At the BLYP level, orthorhombic Sr$_{2}$Cu$_{3}$O$_{5}$(100) surface (Cmmm) (7.8 Å thin film) (remark: doubtful: it includes the strain energy of another functional's geometry) shows a surface energy per unit area of 0.68 J/m^2.
At the SCAN level, CoSb2-type IrN$_{2}$(001) surface (4.6 Å thin film) (remark: doubtful) shows a work function φ of 4.29 eV.
According to r2SCAN, delta-TiN has a cell length a of 4.232 angstrom. In experiments on TiN (Fm-3m), a = 4.23 Å.
At the HSE06 level, the (11-20) surface of CoNi4Cu3 (P3m1) (6.2 Å film) shows a net magnetic moment μ of 0.69 μB per atom.
At the HSE06 level, a P-for-C substitution ($\mathrm{P_{C}}$) (next to 6 Nb) in trigonal Nb$_{3}$WAl$_{2}$C$_{2}$ (P3m1) (1-in-8 replacement) shows a density of states within about 0.4 eV of the Fermi energy of 0.309 states/eV per atom.
At the HSE06 level, cubic LaFeF$_{6}$(001) surface (Fm$\bar{3}$m) (8.5 Å thin film) shows a maximum site-projected spin moment of 4.126 μB.
According to HSE06, a neutral Cu vacancy defect ($\mathrm{Vac_{Cu}}$) (next to 1 Au, 1 Cu and 6 Sn) in trigonal AuCuSn$_{2}$ (P$\bar{3}$m1) (36-atom cell, chemical potentials of the pure elements) (remark: doubtful: it includes the strain energy of another functional's geometry) has a defect formation energy of 0.40 eV.
According to vdW-DF-cx, monoclinic Ag$_{2}$B$_{2}$SSe$_{3}$(100) surface (C2) (13.5 Å thin film) has a conduction band minimum below the vacuum level of 3.78 eV.
According to r2SCAN+D3(BJ), a S-for-Se substitution ($\mathrm{S_{Se}}$) (site 3 of 4) in monoclinic SiSe$_{2}$ (P2$_{1}$/c) (1-in-32 replacement) has a substitutional energy of -0.44 eV.
At the N12-SX level, orthorhombic MgHg$_{4}$SeTe$_{4}$(010) surface (Imm2) (9.1 Å thin film) (remark: doubtful: the cells may differ in a second way, such as a distortion that only some of them made, so their differences needn't come from the stated change) shows a calculated smallest valence-to-conduction band gap at the same k-point of 1.239 eV.
According to r2SCAN+rVV10, tetragonal ScNi$_{2}$P$_{2}$ (I4/mmm) has an average volume per atom of 12.8 Å3/atom.
At the HSE06 level, monoclinic IrNiCu$_{2}$Ag$_{3}$ (Cm) shows an average volume per atom of 14.4 Å3/atom.